Simulation summary

rev-vdW-DF2 predicts that Si$_{2}$H$_{6}$ adsorbate on Rh(111) predosed with 1.3 hfac per square nanometre (1.57 nm² cell, hfac: hexafluoroacetylacetonate) (remark: it may split as it lands) has a d(Si–H) in the adsorbate of 1.49 Å and a Si–Si bond length in the adsorbate of 2.35 Å.